tetragonal As2In4PSb (I-4, tetragonal) was studied in PBE+D3(BJ) (remark: doubtful), where its ΘD (elastic) equals 227.0 K.

Within MACE-MPA-0 (machine-learned potential), trigonal CdMg3O8Zn4 (P3m1, trigonal) is found to have a ΘD (elastic) of 398.7 K.

tetragonal ordered CsI0.5Br0.5 (P4/mmm, tetragonal) was studied in PBE+D4, where its ΘD (elastic) equals 99.75 K.

zinc-blende Si0.5Ge0.5 was studied in GFN1-xTB (tight binding), where its ΘD (elastic) equals 383.9 K.

Ge4Te3Se (R3m) was studied in DFT-LDA, where its ΘD (elastic) equals 257.2 K.

tetragonal AlGaN4Sc2 (P4/mmm, tetragonal) was studied in DFT (PBEsol), where its ΘD (elastic) equals 864.9 K.

BaNaCuO2 (C2/c) was studied in MACE-MPA-0 (machine-learned potential), where its ΘD (elastic) equals 229.1 K.

Within MACE-MPA-0 (machine-learned potential), CdBi2O6 (Pmn21) is found to have a ΘD (elastic) of 327.0 K.